formula & space group & case & theory & remark & result \\
\hline
Cs2BaCd2Se4 & C2/m & (010) surface, 8.9 Å film & HISS+SOC & - & calculated minimum direct energy gap 2.215 eV \\
HfSn4SSe9 & - & Cl substituting for Se (site 2 of 9) in a sheet, 1 in 18 & r2SCAN meta-GGA & - & a-axis lattice constant 3.784 Å; unit-cell parameter b 16.89 Å; distance between the outermost atomic planes 3.486 Å; average distance from the dopant site to its 3 nearest neighbors 2.813 Å; ΔA$_{atom}$/A$_{atom}$ 0.867 % \\
tetragonal Hf$_{3}$ScAs$_{2}$ & P$\bar{4}$m2, no. 115 & - & DFT-LDA & - & volume per atom 17.9 Å³/atom \\
orthorhombic GaAlBAs$_{3}$ & Imm2, no. 44 & (100) face, film thickness 9.4 Å & HISS & - & calculated E$_{g}$ 0.84 eV \\
AgCdInS3 & Cm & (010) surface, 6.1 Å film & DFT (PBEsol) & - & γ$_{surf}$ 0.44 J/m2 \\
Cr2Sn3Si & C2 & - & PBEsol+DMFT & not the ground state & highest long-lived on-site d-electron moment in the paramagnetic (PM) phase 2.580 μ_B; largest instantaneous d-shell moment m$_{inst}$ 3.105 μ_B \\
SiBiTe$_{3}$ & - & neutral silicon antisite on the bismuth site in a sheet, 30-atom cell, chemical potentials of the pure elements & MACE-MPA-0+D3(BJ) (machine-learned potential) & - & E$_{form}$ 0.90 eV \\
tetragonal Cs$_{2}$SnCl$_{2}$At$_{2}$ & I4/mmm, no. 139 & gallium at the tin position, 1 out of 5 & r2SCAN+D3(BJ) & doubtful & M$_{tot}$ per cell 0.500 μ_B; largest local magnetic moment (spin contribution) 0.145 μ_B \\
TiGeO$_{4}$ & - & thin film exposing the (100) face, ~9 Å thick, indexed on the ordered crystal's axes, outermost Ti replaced by Nb & r2SCAN meta-GGA & - & calculated E$_{g}$ 0.00 eV \\
eta-AuSn4 & Ccce & - & optB88-vdW & - & density of states within about 0.2 eV of the Fermi energy 0.443 states/eV per atom \\
monoclinic In$_{5}$GaN$_{6}$ & Cm, no. 8 & oxygen at the nitrogen position (site 6 of 6), x_O = 16.7% & HSE06 hybrid DFT & - & calculated energy of the lowest unoccupied state relative to the highest occupied state 0.000 eV \\
tetragonal Li$_{5}$PS & P4/mmm, no. 123 & neutral vacant sulfur site, 56 atoms per supercell & RS-DDH & - & calculated widest gap in the density of states around E$_{F}$ 2.186 eV; calculated energy of the lowest unoccupied state relative to the highest occupied state 2.186 eV \\
trigonal Y$_{3}$CuAl$_{3}$Si$_{2}$ & P31m, no. 157 & tin at the aluminum position, 1 out of 9 & PET-OMat-S (machine-learned potential) & - & substitution energy E$_{sub}$ 0.53 eV \\
hexagonal YPdZn & P$\bar{6}$2m, no. 189 & (10$\bar{1}$0) face, film thickness 18.7 Å & PET-MAD-S 1.6 (machine-learned potential) & - & γ$_{surf}$ 1.49 J/m2 \\
tetragonal Y$_{8}$Ge$_{5}$S & I$\bar{4}$, no. 82 & neutral vacant germanium site (site 1 of 2), 28 atoms per supercell & HSE06 hybrid DFT & - & density of states within about 0.4 eV of the Fermi energy 0.660 states/eV per atom \\
orthorhombic ZnVO$_{3}$ & Cmcm, no. 63 & - & PET-OMat-S (machine-learned potential) & - & G$_{VRH}$ 27.48 GPa; VRH Young's modulus 76.48 GPa; Poisson's ratio ν$_{H}$ in the Hill approximation 0.392; polycrystalline longitudinal sound velocity 6.428 km/s; polycrystalline transverse sound velocity 2.714 km/s; Debye temperature from elastic constants 373.6 K \\
Sr4PbSe5 & I4/m & - & BEEF-vdW & - & directional harmonic mean hole mass ⟨1/m$_{h}$*⟩⁻¹ 0.404 m_e \\
Ge2Bi2Se5 & - & sheet & HSE06 hybrid DFT & - & E$_{vac}$ − E$_{VBM}$ 5.93 eV \\
Sr3Cu9Al2 & C2/m & Fe substituting for Cu (4-fold site), 1 in 18 & HSE06 hybrid DFT & doubtful & M$_{tot}$ per cell 2.62 μ_B \\
tetragonal Cs$_{2}$AgPbBrCl$_{5}$ & I4, no. 79 & - & SevenNet-0 (machine-learned potential) & - & volume per atom 33.5 Å³/atom \\
orthorhombic TaNiSi & Pnma, no. 62 & - & SevenNet-l3i5 (machine-learned potential) & - & bulk modulus 212 GPa \\
orthorhombic CsAlSe$_{2}$ & Ama2, no. 40 & (110) face, film thickness 8.3 Å & r2SCAN+D4 & doubtful: it includes the strain energy of another functional's geometry & γ$_{surf}$ 0.47 J/m2 \\
BaCa4Te2Se3 & Cm & - & PET-OMAD-S (machine-learned potential) & - & heat of formation -1.85 eV/atom \\
monoclinic rubidium silanide & P2$_{1}$/m, no. 11 & (001) face, film thickness 13.2 Å & HSE06 hybrid DFT & - & calculated E$_{g}$ 3.05 eV \\
Sr2SnS3 & C2/c & - & LAK & - & strong-absorption edge at α = 10 × 10⁴ cm⁻¹ 2.627 eV; power reflection coefficient at 589 nm 23.72 %; real part of the complex refractive index at 589 nm 2.899; optical extinction coefficient at a wavelength of 589 nm 0.000; real part of the complex refractive index at 193 nm 1.519; optical extinction coefficient at a wavelength of 193 nm 1.421 \\
Co3Ni & I4/mmm & (100) surface, 7.0 Å film & DFT (PBEsol) & - & net spin moment 1.49 μB per atom \\
InAlS2 & I4/mcm & - & HSE06 hybrid DFT & doubtful: it includes the strain energy of another functional's geometry & heat of formation -0.93 eV/atom \\
Pb6STe5 & P-1 & Na substituting for Pb (next to 1 S and 5 Te), 1 in 12 & PET-MAD-S 1.6 (machine-learned potential) & - & substitution energy E$_{sub}$ -1.21 eV \\
Ti$_{2}$InN MAX phase & - & - & PET-OMat-S (machine-learned potential) & - & volume per atom 14.6 Å³/atom \\
monoclinic ordered Hf$_{2}$NiAs$_{0.75}$P$_{0.25}$ & Cm, no. 8 & - & OFR2 & doubtful: it includes the strain energy of another functional's geometry & enthalpy of mixing ΔH$_{mix}$ from the P21/m end members Hf$_{2}$NiP and Hf$_{2}$NiAs 2.060 meV atom⁻¹ \\
tetragonal USbTe & P4/nmm, no. 129 & (100) face, film thickness 4.2 Å & PBEsol+SOC & doubtful: the cells may be in different spin or electronic states, so their differences needn't come from the stated change & density of states within about 0.2 eV of the Fermi energy 1.819 states/eV per atom; largest local magnetic moment (spin contribution) 2.220 μ_B; maximum absolute site-resolved orbital moment m$_{orb}$ 3.160 μ_B \\
hexagonal Mg$_{3}$Zr$_{4}$ & P6$_{3}$/m, no. 176 & (0001) face, film thickness 12.4 Å & HSE03 & - & calculated E$_{g}$ 0.00 eV \\